Compound & Symmetry & Method & Result \\
\hline
Sc-Pt-Ag compound Sc$_{6}$PtAg$_{5}$ & Immm, no. 71 & r²SCAN & platinum electric field gradient (V$_{zz}$) -3.98 ×10²¹ V/m²; η of the EFG at Pt 0.43 \\
CrFeRuGa & Imm2 & r²SCAN & ruthenium electric field gradient (V$_{zz}$) 3.55 ×10²¹ V/m²; η of the EFG at Ru 0.32; abs(C$_{Q}$) for Ru 39.5 MHz; highest-frequency Ru NQR line 11.6 MHz; gallium electric field gradient (V$_{zz}$) -2.11 ×10²¹ V/m²; η of the EFG at Ga 0.73 \\
thallium copper mercury bromide (TlCuHgBr$_{4}$) & P2$_{1}$/m, no. 11 & r2SCAN+rVV10 & mercury electric field gradient (V$_{zz}$) -32.1 ×10²¹ V/m²; η of the EFG at Hg 0.24; abs(C$_{Q}$) for Hg 300 MHz; highest-frequency Hg NQR line 152 MHz \\
BaIr$_{2}$GeAs & I4mm, no. 107 & r²SCAN & iridium electric field gradient (V$_{zz}$) 9.57 ×10²¹ V/m²; η of the EFG at Ir 0.17 \\
rubidium mercury zinc fluoride (Rb$_{3}$HgZn$_{2}$F$_{9}$) & P$\bar{3}$m1, no. 164 & r²SCAN & mercury electric field gradient (V$_{zz}$) -3.74 ×10²¹ V/m²; η of the EFG at Hg 0.00; abs(C$_{Q}$) for Hg 35.0 MHz; highest-frequency Hg NQR line 17.5 MHz \\
calcium iridium silicide (Ca$_{2}$IrSi) & R3m, no. 160 & r2SCAN+rVV10 & iridium electric field gradient (V$_{zz}$) 17.3 ×10²¹ V/m²; η of the EFG at Ir 0.00; abs(C$_{Q}$) for Ir 342 MHz; highest-frequency Ir NQR line 171 MHz \\
lanthanum manganese iridium germanide (La$_{2}$MnIr$_{3}$Ge$_{4}$) & P$\bar{4}$m2, no. 115 & r²SCAN & manganese electric field gradient (V$_{zz}$) 0.83 ×10²¹ V/m² \\
Pt-Cu-Au compound Pt$_{2}$Cu$_{2}$Au & Cmmm, no. 65 & r²SCAN & gold electric field gradient (V$_{zz}$) 8.48 ×10²¹ V/m²; η of the EFG at Au 0.34; abs(C$_{Q}$) for Au 112 MHz; highest-frequency Au NQR line 57.1 MHz \\
Nb-Co-Pt compound Nb$_{2}$Co$_{2}$Pt & P4/mbm, no. 127 & r²SCAN & platinum electric field gradient (V$_{zz}$) 16.3 ×10²¹ V/m²; η of the EFG at Pt 0.00 \\
Sc5Au2Ga2 & Cmce & r²SCAN & gold electric field gradient (V$_{zz}$) -19.4 ×10²¹ V/m²; η of the EFG at Au 0.39; abs(C$_{Q}$) for Au 256 MHz; highest-frequency Au NQR line 131 MHz \\
Hf-Ir-Cu compound Hf$_{2}$IrCu & P2$_{1}$/m, no. 11 & r²SCAN & iridium electric field gradient (V$_{zz}$) 29.2 ×10²¹ V/m²; η of the EFG at Ir 0.28; abs(C$_{Q}$) for Ir 577 MHz; highest-frequency Ir NQR line 292 MHz \\
Ir-In-Ga compound Ir$_{2}$InGa$_{2}$ & P4/mbm, no. 127 & r²SCAN & iridium electric field gradient (V$_{zz}$) -11.8 ×10²¹ V/m²; η of the EFG at Ir 0.84; abs(C$_{Q}$) for Ir 234 MHz; highest-frequency Ir NQR line 130 MHz \\